First-principles data

We ran Boltzmann equation in r2SCAN+rVV10 on SnAu2BaS4 (I222, no. 23) and found that its r2SCAN BTE coherent share of κ_lat at 300 K is 6.69 %, its ratio of largest to smallest principal lattice thermal conductivity at 300 K from the phonon Boltzmann equation at the r²SCAN level is 2.60, its lowest principal lattice thermal conductivity at 300 K from the phonon Boltzmann equation with r2SCAN force constants is 0.65 W/m-K, its ⟨Γ/ω⟩ (phonon BTE, r2SCAN, 300 K) is 2.88 % and its average lattice thermal conductivity at 300 K from the Boltzmann transport equation with r2SCAN is 1.21 W/m-K.

When Al3AuTa2 (P6_3/mmc, no. 194) is calculated with PBEsol, the E_form is -0.38 eV atom⁻¹.

We ran phonons at Γ and the response to a field (r2SCAN) on ZnCdGe2P4 (I-4, no. 82) and found that its low-frequency dielectric constant used as input to AMSET is 12.8 and its effective polar-mode energy Epo is 42 meV.

When koutekite (Cu5As2) is calculated with r2SCAN+rVV10, the E_form is 0.04 eV atom⁻¹.

When the CuRhNd (1 0 1) surface (Pnma, no. 62) is calculated with r²SCAN, the work function φ is 3.03 eV.

When the PtSrAs (20-23) surface (P6_3/mmc, no. 194) is calculated with r2SCAN+rVV10, the surface energy σ is 1.07 J/m².

We ran r2SCAN+rVV10 on the In2RbAs2 (11-22) surface (P6_3/mmc, no. 194) and found that its work function φ is 3.00 eV.

When Sc3YS6 (P2_1/m, no. 11) is calculated with r2SCAN+rVV10, the E_form is -2.26 eV atom⁻¹.